First-principles data

r2SCAN on HSE06 geometries predicts that Co_Sn in tetragonal rutile SnO2 (charge +1, spin 1, about C2v symmetry, nucleus: O with 1 Co at 1.81 Å and 2 Sn at 2.13 Å, 1.81 Å from the atom with the most spin) (remark: the ground state is unsure; in a test radical the isotropic part was over 25% off the all-electron value) has a ¹⁷O A_iso of -4.18 MHz and an axial component of the ¹⁷O hyperfine tensor, (A∥ − A_iso)/2 of -10.9 MHz.

PBEsol predicts that the band of the rock of NH2 bonded to Si (mixed with the motion of the slab's own bonds; 7 modes per cell) at the reacting site before the step N-H* + MoF6 → N-MoF5* + HF on β-Si3N4(0001) with 6.0 NH2 and 6.0 NH per nm² (1.5 nm² cell) (remark: not checked against measurements; other bonds also changed, which the equation doesn't show; rough, from few k-points) has an integrated IR absorption intensity per cell, summed over both in-plane polarisations of 980 km/mol.

HSE06 on r2SCAN geometries gives 3C-SiC (F-43m) containing 3.0×10²¹ cm⁻³ of substitutional Mg_C (6.25% of the C sublattice) (neutral dopant in a 3m configuration, repeated periodically, cell clamped at the dopant-free r2SCAN lattice, SO coupling ignored) (remark: not checked against measurements; another form is close in energy, and other methods may prefer it; one dopant per cell can't show mixed charge states) a host-band free-carrier density normalised to the dopant density of 0.00.

r2SCAN molecular dynamics gives one impact of a neutral 50 eV Ar atom on bare (100) face of Si0.5Ge0.5 reconstructed into a p(2×2) pattern of tilted dimers (target at 0 K, bombarded at normal incidence, line of incidence 0.68 Å from Ge (4.4 Å below the surface) and 1.25 Å from Si (5.8 Å below), depth zero at the highest host atom, negative on the vacuum side) (remark: one trajectory, not a mean) a nearest-neighbor distance d_NN of the projectile at 26.4 fs of 2.32 angstrom, a nearest-neighbor distance d_NN of the projectile at 31 fs of 2.04 angstrom, a nearest-neighbor distance d_NN of the projectile at 38.5 fs of 1.36 angstrom, a nearest-neighbor distance d_NN of the projectile at 75.8 fs of 2.05 angstrom, a nearest-neighbor distance d_NN of the projectile at 206.8 fs of 2.79 angstrom and a nearest-neighbor distance d_NN of the projectile at 332.8 fs of 2.88 angstrom.

r2SCAN on HSE06 geometries predicts that C_O–La_Al in corundum (Al2O3) (charge -1, spin 1/2, about C1 symmetry, nucleus: O with 4 Al at 1.85 to 1.95 Å, 2.67 Å from the atom with the most spin) has an electric quadrupole interaction constant eQV_zz/h of O-17 of 1.99 MHz and a site spin magnetisation (Voronoi-cell integration) of 0.025 electrons.

LC-ωPBE-D3(BJ)/SMD//B3LYP-D4 gives Si-O hydrolysis of SiF3-OGa(OH)2(H2O)(aq) by H2O (Ga silicate cluster) (model with 3 extra explicit waters, reacting associatively in pure water) (remark: this method missed its lab check; includes the metal's uptake of water; the metal may hold too few waters; forms with a further bridge, which can be much lower, were left out) a relative free energy of the product complex (PC) at 25 °C, with the sum of the isolated reactants set to zero of 0.2 kJ/mol.

RPBE-D3(0) on r2SCAN+rVV10 geometries predicts that one N atom on suspended single-layer hexagonal BN containing a one-ring (six-atom) vacancy with 6 edge atoms each passivated by a single H (remark: barely checked against measurements; a lower state that displaces an atom of the sheet isn't counted) has an energy required to remove the atom from its most stable site to the free-atom state of 1.00 eV, a ΔE relative to ½ N2, deepest site of 4.03 eV and a deepest-site energy referenced to an adatom on the defect-free sheet of -0.58 eV.

HSE06 (partly with r2SCAN force constants) + T-matrix and Boltzmann transport predicts that W_Ga in monoclinic Ga2O3 (on the octahedral Ga site, q = +2, 1 unpaired e⁻, free-carrier scattering neglected, N_d = 1×10²⁰ cm⁻³, averaged over directions) (remark: the same calculation in r2SCAN missed its lab check on dopants that give free carriers; the defect's scattering is probably a little low; leaves out scattering by the defect's spin or reorientation) has a lattice contribution to thermal conductivity at room temperature including boundary scattering with L_b = 20 nm of 4.85 W m⁻¹ K⁻¹, a lattice contribution to thermal conductivity at room temperature including boundary scattering with L_b = 100 nm of 7.24 W m⁻¹ K⁻¹ and a lattice contribution to thermal conductivity at room temperature including boundary scattering with L_b = 1000 nm of 10.6 W m⁻¹ K⁻¹.

r2SCAN on r2SCAN+rVV10 geometries predicts that reacted SiH2(NHtBu)2 (split into C8H21N2Si (on Si) and H (on Si)) on p(2×2) asymmetric-dimer reconstruction of clean Si(100) (surface coverage 0.42 nm⁻²) (remark: other products may be lower) has a change in vacuum level on adsorption (after minus before) of -0.87 eV.

DD-PBE0 on HSE06 geometries predicts that Ti_Si–F_i in 4H-SiC (polytype: 4H, site: Si (k), charge: 0, electron spin: 1/2, symmetry: ~Cs) (remark: this charge is never the stable one) has a total spin population on the C atoms of 0.18 electrons, a total spin population on the F atoms of 0.02 electrons, a total spin population on the Si atoms of 0.20 electrons and a total spin population on the Ti atoms of 0.60 electrons.

r2SCAN predicts that a Zn atom (bonded to 4 O; 3.98 Å from the defect) at an O vacancy holding two H (charge +2; as one H on metal and a hydroxyl; the missing O was bonded to 4 In; nearest metals In at 1.9 Å, In at 2.0 Å, In at 2.4 Å, In at 2.6 Å and In at 3.3 Å) in amorphous In-Zn oxide (In:Zn = 2:1) (remark: not checked against measurements; a learned potential made the glass; includes a lasting rearrangement of the glass; without the cell's charged background, about 0.2 eV higher per unit of positive charge; with the core hole its sign may differ) has an initial-state Zn 1s core-level shift (CLS) from the mean Zn binding energy in the defect-free film of 0.35 eV and a Zn 1s binding energy shift without final-state effects, relative to the same atom in the absence of the defect of 0.81 eV.

r2SCAN gives an O atom (bonded to 3 In and 1 Zn; 3.12 Å from the defect) at interstitial H (charge -1; as a hydroxyl; nearest metals In at 2.6 Å, In at 2.7 Å, In at 2.7 Å, In at 3.0 Å and In at 3.1 Å) in amorphous In-Zn oxide (In:Zn = 5:1) (remark: such values missed their lab check; a learned potential made the glass; it may ionize in a larger cell; metals trap two of the electrons, and in HSE06 such forms are almost never as stable as charge +1; includes a lasting rearrangement of the glass) an oxygen-17 quadrupolar coupling C_Q of 1.79 MHz and an asymmetry η_Q of the quadrupole coupling tensor of 0.57.

B2GP-PLYP-D3(BJ)//ωB97X-D3(BJ) gives the gas-phase dissociative electron attachment e⁻ + NbF5(PMe3) → NbF4(PMe3)⁻ + F (remark: not checked against measurements) a thermodynamic energy threshold E_thr at 0 K of 4.56 eV.

r2SCAN ΔSCF on r2SCAN+rVV10 geometries predicts that a C atom (in C5H5; bonded to H and 2 C, and to Ge of the surface) of the adsorbed product of the step MgCp2 → Mg(C5H5)* + C5H5* on p(2×2) asymmetric-dimer reconstruction of clean Ge(100) (surface coverage 0.78 nm⁻²) (remark: its lab check passed, but had no case like this; the product may have lower forms) has an E_B(C 1s) (adsorbate-free surface E_vac = 0, calibrated to one experimental line) of 289.39 eV.

r2SCAN gives Si on B's site at the As core of the 30° Shockley partial in BAs in F-43m, No. 216 (Burgers vector 1/6⟨112⟩, line along ⟨110⟩, glide plane (111), core structure: glide set, with its core atoms paired along the line, one defect per 13.5 Å of line) (remark: this method missed its lab check in Si; the clean dislocation would itself be charged; includes the potential of a charged line, which depends on the cell) a defect–dislocation binding energy at midgap E_F, q = -1 at the core and q = +1 in the bulk, positive for attraction of 0.98 eV.

RPBE + defect scattering theory predicts that Cl on Si's site near Si on Ti's site in TiSi2 in Fddd, No. 70 (cell axes in order of increasing length a, b, c) (remark: not checked against measurements) has a Tr(Δρ_0)/(3c) (c → 0) of 36.2 μΩ cm per at.%.

r2SCAN gives a Zn atom (bonded to 4 O; 3.21 Å from the defect) at an O vacancy holding one H (charge -1; as H on metal; the missing O was bonded to 1 Ga and 3 Zn; nearest metals Zn at 1.8 Å, Zn at 1.9 Å, Zn at 1.9 Å, Ga at 2.3 Å and Zn at 3.2 Å) in amorphous gallium-zinc oxide (1:2 Ga:Zn) (remark: such values missed their lab check; a learned potential made the glass; metals trap two of the electrons, and in HSE06 such forms are almost never as stable as charge +1) an electric quadrupole interaction constant C_Q(⁶⁷Zn) of -30.2 MHz and an asymmetry η_Q of the quadrupole coupling tensor of 0.80.

G0W0@ωB97X-D3(BJ)//ωB97X-D3(BJ) gives gaseous Mo(PF3)5 (name: pentakis(trifluorophosphine)molybdenum) (remark: not checked against measurements) a vertical ionization energy from occupied level 13 (counted from the HOMO, degenerate levels as one) of 18.5 eV, a vertical ionization energy from occupied level 14 (counted from the HOMO, degenerate levels as one) of 18.8 eV, a vertical ionization energy from occupied level 15 (counted from the HOMO, degenerate levels as one) of 19.5 eV, a vertical ionization energy from occupied level 16 (counted from the HOMO, degenerate levels as one) of 19.5 eV, a vertical ionization energy from occupied level 17 (counted from the HOMO, degenerate levels as one) of 19.7 eV and a vertical ionization energy from occupied level 18 (counted from the HOMO, degenerate levels as one) of 22.6 eV.

PBEsol on HSE06 geometries gives Ni_Si in sinoite (Si2N2O) (charge -2, spin 1, about C1 symmetry, nucleus: N with 2 Si at 1.65 Å and 1 Ni at 1.95 Å, 1.95 Å from the atom with the most spin, mean of 2 alike) a ¹⁴N Fermi contact hyperfine constant of 13.8 MHz, a ¹⁴N dipolar HFCC A_dip (A∥ = A_iso + 2A_dip) of 2.37 MHz, an e²Qq/h (¹⁴N) of -1.51 MHz and a site spin magnetisation (Voronoi-cell integration) of 0.103 electrons.

HSE06 predicts that N on O's site next to a vacancy of O in monoclinic HfO2 in P21/c (on the O site with 4 Hf neighbours at a mean 2.20 Å and the O site with 4 Hf neighbours at a mean 2.20 Å, net spin 1 μB at charge 0 and 0 μB at charge -1, in a metastable form at charge 0) (remark: such values missed their lab check) has a spectral width of the emission at T = 0 K (e⁻ capture, initial q = 0) of 0.47 eV.

HSE06 predicts that Cl_O in amorphous Ga-Zn oxide (Ga:Zn = 2:1) (O site, originally CN = 3 with r(O–Ga) = 1.83, 1.84 Å and r(O–Zn) = 2.02 Å) (remark: a learned potential made the glass; not checked against measurements; one site in one model; one of its charges may have a lower form; includes a lasting rearrangement of the glass) has a transition level ε(−/+) measured down from the CBM of -0.16 eV.

optB88-vdW//rev-vdW-DF2 gives the iridium (100) surface with adsorbed NO (lateral cell area: 1.19 nm²) an average E_ads at 11.8 adsorbates/nm², negative for exothermic adsorption of -2.33 eV and an average E_ads at 13.4 adsorbates/nm², negative for exothermic adsorption of -2.23 eV.

DD-PBE0 on HSE06 geometries gives Li_Mg–Ti_Mg in MgO (charge 0, spin 1/2, about Cs symmetry, nucleus: O with 1 Ti at 1.97 Å, 4 Mg at 2.08 to 2.18 Å and 1 Li at 2.24 Å, 1.97 Å from the atom with the most spin) a ¹⁷O A_iso of 3.28 MHz, an axial component of the ¹⁷O hyperfine tensor, (A∥ − A_iso)/2 of -0.41 MHz, an electric quadrupole interaction constant eQV_zz/h of O-17 of 0.61 MHz and a site spin magnetisation (Voronoi-cell integration) of -0.008 electrons.

LAK on r2SCAN geometries gives an O atom (bonded to 2 In and 1 Ga; 3.62 Å from the defect) at an O vacancy holding two H (charge +2; as one H on metal and a hydroxyl; the missing O was bonded to 3 In and 1 Ga; nearest metals Ga at 2.0 Å, In at 2.1 Å, In at 2.2 Å, In at 2.4 Å and In at 3.6 Å) in amorphous indium-gallium oxide (3:1 In:Ga) (remark: such values missed their lab check; a learned potential made the glass) an oxygen-17 quadrupolar coupling C_Q of 3.72 MHz.